{"compound": "calcium hafnate (CaHfO3)", "space_group": "Cmcm, no. 63", "method": "PBEsol", "maximum zone-centre vibrational frequency of the computational cell [cm-1]": 729.9}